Calculated properties

## NiGa2GeO6 in C2/c
r2SCAN+U results
net magnetic moment: 0.00 μB per atom

## NiRuZnSn in F-43m
r2SCAN meta-GGA results
interband ε2 (0.5 eV): 48
interband ε2 (0.75 eV): 26
interband ε2 (1 eV): 22
interband ε2 (1.25 eV): 19
interband ε2 (1.5 eV): 19
interband ε2 (2 eV): 13